Calculated properties

## intermetallic CaCuZn4 (P-6m2), element: Zn
r2SCAN, harmonic results
RMS displacement of Zn along one axis at 298 K (r2SCAN): 0.101 angstrom